## amorphous InGaZnO₄ cooled from the melt at 3 K/ps, O atom (bonded to 2 In, 1 Ga and 1 Zn; 3.86 Å from the defect) at interstitial H (charge -1; as a hydroxyl; nearest metals Zn at 2.2 Å, In at 2.6 Å, Ga at 2.6 Å, In at 2.7 Å and In at 2.8 Å)
r2SCAN meta-GGA results
remark: such values missed their lab check; a learned potential made the glass; metals trap two of the electrons, and in HSE06 such forms are almost never as stable as charge +1; includes a lasting rearrangement of the glass
C_Q(¹⁷O): -2.70 MHz
asymmetry parameter η of the electric field gradient tensor: 0.46